Computed values

compound  functional  remark  dissociation energy at 0 K [eV]
gas-phase Br-loss channel [SeBr2]⁺ → [SeBr]⁺ + Br  ωB97M-V//ωB97X-D3(BJ)  not checked against measurements  2.06
gas-phase dissociation AlCl2(OiPr)⁻ → AlCl(OiPr)⁻ + Cl  ωB97M-V//ωB97X-D3(BJ)  not checked against measurements  3.85
the gas-phase dissociation ZrClI⁺ → ZrI⁺ + Cl  ωB97M-V//ωB97X-D3(BJ)  not checked against measurements  4.67
gas-phase dissociation IrCp(CO)(SMe2)⁻ (in loosely held pieces) → Ir(CO)(SMe2)⁻ + Cp  ωB97M-V//ωB97X-D3(BJ)  not checked against measurements; the ion is at best metastable; a dipole-bound anion wouldn't show in this basis  2.93
gas-phase dissociation MoCl4(NEt2)⁻ → MoCl4⁻ + NEt2  ωB97M-V//ωB97X-D3(BJ)  not checked against measurements  2.53
gas-phase dissociation SeCl(SMe)⁺ → Se(SMe) + Cl⁺  ωB97M-V//ωB97X-D3(BJ)  not checked against measurements  6.77
the gas-phase dissociation RuCpMe(CO)⁺ → RuCpMe⁺ + CO  ωB97M-V//ωB97X-D3(BJ)  not checked against measurements  1.47
the gas-phase dissociation HfF4(SMe2)⁺ (in loosely held pieces) → HfF3(SMe2)⁺ + F  ωB97M-V//ωB97X-D3(BJ)  not checked against measurements  3.61
the gas-phase dissociation Sn(SiCl3)Cl3⁺ → SnCl3⁺ + SiCl3  ωB97M-V//ωB97X-D3(BJ)  not checked against measurements  1.41
gas-phase dissociation MgH(NEtMe)⁺ → Mg(NEtMe) + H⁺  ωB97M-V//ωB97X-D3(BJ)  not checked against measurements  9.40
the gas-phase dissociation Sb(SiMe3)⁺ (rearranged) → Sb⁺ + SiMe3  ωB97M-V//ωB97X-D3(BJ)  not checked against measurements; an atom's spin-orbit lowering may be too small  3.37
dissociation of gaseous SiFClI2⁺ into SiFClI and I⁺  ωB97M-V//ωB97X-D3(BJ)  not checked against measurements  3.77